DFT results

When bond cleavage in isolated Mn(SiH3)(CO)5⁻ giving Mn(SiH3)(CO)4⁻ + CO is calculated with ωB97M-V//ωB97X-D3(BJ) (remark: not checked against measurements), the D(0 K) is 0.00 eV.
When bond cleavage in isolated Cr(CO)4(OH2)⁻ giving Cr(CO)4⁻ + H2O is calculated with ωB97M-V//ωB97X-D3(BJ) (remark: not checked against measurements), the D(0 K) is 0.46 eV.
We ran ωB97M-V//ωB97X-D3(BJ) on the gas-phase dissociation Hf(NMe2)3(SMe)⁺ → Hf(NMe2)3 + SMe⁺ (rearranged) (remark: not checked against measurements) and found that its D(0 K) is 4.75 eV.
When the gas-phase dissociation SbMe2(NHtBu)⁻ → SbMe(NHtBu)⁻ + CH3 is calculated with ωB97M-V//ωB97X-D3(BJ) (remark: not checked against measurements; the ion is at best metastable), the D(0 K) is 0.83 eV.
When the gas-phase dissociation BMe2Ph⁻ → BMePh⁻ + CH3 is calculated with ωB97M-V//ωB97X-D3(BJ) (remark: not checked against measurements; a ground state's spin is unsure; more diffuse functions might bind the anion more), the D(0 K) is 4.06 eV.
We ran ωB97M-V//ωB97X-D3(BJ) on the gas-phase dissociation TiCl3(hmds)⁻ → TiCl2(hmds) + Cl⁻ (hmds: bis(trimethylsilyl)amido) (remark: not checked against measurements) and found that its D(0 K) is 2.78 eV.
When the gas-phase dissociation HfEt(NMe2)⁺ (rearranged) → HfEt + NMe2⁺ (rearranged) is calculated with ωB97M-V//ωB97X-D3(BJ) (remark: not checked against measurements), the D(0 K) is 3.77 eV.
When the gas-phase dissociation Sc(NEtMe)2(OH)⁻ → Sc(NEtMe)2 + OH⁻ is calculated with ωB97M-V//ωB97X-D3(BJ) (remark: not checked against measurements), the D(0 K) is 4.04 eV.
When the gas-phase dissociation NbCl5(thf)⁺ → NbCl4(thf) + Cl⁺ (thf: tetrahydrofuran) is calculated with ωB97M-V//ωB97X-D3(BJ) (remark: not checked against measurements), the D(0 K) is 6.30 eV.
When the gas-phase dissociation SbCl3(SMe2)⁻ → SbCl2(SMe2)⁻ (as loosely held pieces) + Cl is calculated with ωB97M-V//ωB97X-D3(BJ) (remark: not checked against measurements; a ground state's spin is unsure), the D(0 K) is 3.19 eV.
When the gas-phase dissociation SbMe2(NHtBu)⁻ → SbMe2 + NHtBu⁻ is calculated with ωB97M-V//ωB97X-D3(BJ) (remark: not checked against measurements; the ion is at best metastable), the D(0 K) is 1.11 eV.
When the gas-phase dissociation Ti(SiMe3)(OMe)3⁺ (rearranged) → Ti(SiMe3)(OMe)2⁺ (rearranged) + OCH3 is calculated with ωB97M-V//ωB97X-D3(BJ) (remark: not checked against measurements), the D(0 K) is 5.08 eV.
When the gas-phase dissociation NbCl4(NEtMe)⁻ → NbCl4⁻ + NEtMe is calculated with ωB97M-V//ωB97X-D3(BJ) (remark: not checked against measurements), the D(0 K) is 2.46 eV.
When the gas-phase dissociation InCp3⁻ (rearranged) → InCp2⁻ + Cp is calculated with ωB97M-V//ωB97X-D3(BJ) (remark: not checked against measurements), the D(0 K) is 0.46 eV.
When the gas-phase dissociation SbCl3(NMe3)⁻ → SbCl2(NMe3)⁻ + Cl is calculated with ωB97M-V//ωB97X-D3(BJ) (remark: not checked against measurements), the D(0 K) is 3.35 eV.
When the gas-phase dissociation CrO2(OH)(OtBu)⁺ → CrO2(OH)⁺ + OtBu is calculated with ωB97M-V//ωB97X-D3(BJ) (remark: not checked against measurements; the double hybrid and the other functionals disagree; the ion is at best metastable), the D(0 K) is 3.64 eV.
When the gas-phase dissociation Co(acac)(CO)⁻ → Co(CO)⁻ + acac (acac: acetylacetonato) is calculated with ωB97M-V//ωB97X-D3(BJ) (remark: not checked against measurements; the double hybrid and the other functionals disagree; spin-contaminated), the D(0 K) is 4.48 eV.
We ran ωB97M-V//ωB97X-D3(BJ) on the gas-phase dissociation ZrCl3(dmae)⁻ → ZrCl2(dmae)⁻ + Cl (dmae: 2-dimethylaminoethoxo) (remark: not checked against measurements) and found that its D(0 K) is 5.27 eV.
When the gas-phase dissociation Mo(acac)3⁺ → Mo(acac)2⁺ + acac (acac: acetylacetonato) is calculated with ωB97M-V//ωB97X-D3(BJ) (remark: not checked against measurements), the D(0 K) is 4.25 eV.
We ran ωB97M-V//ωB97X-D3(BJ) on the gas-phase dissociation CrO2Et2⁻ → Cr(O)Et2 + O⁻ (remark: not checked against measurements; unsure, as CCSD(T) disagrees; the double hybrid and the other functionals disagree) and found that its D(0 K) is 6.09 eV.
We ran ωB97M-V//ωB97X-D3(BJ) on the gas-phase dissociation Ni(CO)3(NCMe)⁻ (in loosely held pieces) → Ni(CO)2(NCMe)⁻ + CO (NCMe: acetonitrile) (remark: not checked against measurements; the double hybrid and the other functionals disagree; the ion may have a lower form) and found that its D(0 K) is 1.47 eV.
We ran ωB97M-V//ωB97X-D3(BJ) on the gas-phase dissociation SiF3(NMe2)⁺ → SiF3 + NMe2⁺ (rearranged) (remark: not checked against measurements) and found that its D(0 K) is 1.39 eV.
When the gas-phase dissociation TiCl3(dmp)⁺ → TiCl3 + dmp⁺ (rearranged) (dmp: 3-dimethylaminopropyl) is calculated with ωB97M-V//ωB97X-D3(BJ) (remark: not checked against measurements; the ion is at best metastable), the D(0 K) is -0.57 eV.
When the gas-phase dissociation NbCl4(NEtMe)⁺ → NbCl4⁺ + NEtMe is calculated with ωB97M-V//ωB97X-D3(BJ) (remark: not checked against measurements; the ion is at best metastable), the D(0 K) is 1.88 eV.
When the gas-phase dissociation SeCl(OSiMe3)⁺ → Se(OSiMe3)⁺ + Cl is calculated with ωB97M-V//ωB97X-D3(BJ) (remark: not checked against measurements), the D(0 K) is 2.51 eV.
When the gas-phase dissociation Zr(OMe)3(OSiMe3)⁻ → Zr(OMe)2(OSiMe3) + OCH3⁻ is calculated with ωB97M-V//ωB97X-D3(BJ) (remark: not checked against measurements; the ion is at best metastable), the D(0 K) is 3.02 eV.
We ran ωB97M-V//ωB97X-D3(BJ) on the gas-phase dissociation AlCl2(iPr-amd)⁻ → AlCl2 + iPr-amd⁻ (iPr-amd: N,N'-diisopropylacetamidinato) (remark: not checked against measurements; the ion is at best metastable; a dipole-bound anion wouldn't show in this basis) and found that its D(0 K) is 3.56 eV.
When the gas-phase dissociation ScCl2(NEt2)⁺ → ScCl(NEt2)⁺ + Cl is calculated with ωB97M-V//ωB97X-D3(BJ) (remark: not checked against measurements), the D(0 K) is 3.22 eV.
We ran ωB97M-V//ωB97X-D3(BJ) on the gas-phase dissociation MgCp(SiMe3)⁺ → MgCp⁺ + SiMe3 (remark: not checked against measurements) and found that its D(0 K) is 1.68 eV.
When the gas-phase dissociation Sc(NH2)(NEtMe)2⁻ → Sc(NH2)(NEtMe)⁻ + NEtMe is calculated with ωB97M-V//ωB97X-D3(BJ) (remark: not checked against measurements), the D(0 K) is 3.23 eV.
When the gas-phase dissociation PdMe2(PMe3)⁺ (rearranged) → PdMe(PMe3)⁺ + CH3 is calculated with ωB97M-V//ωB97X-D3(BJ) (remark: not checked against measurements), the D(0 K) is 2.34 eV.
When the gas-phase dissociation Co(CO)2(NO)(thf)⁺ → Co(CO)(NO)(thf) + CO⁺ (thf: tetrahydrofuran) is calculated with ωB97M-V//ωB97X-D3(BJ) (remark: not checked against measurements; spin-contaminated), the D(0 K) is 8.77 eV.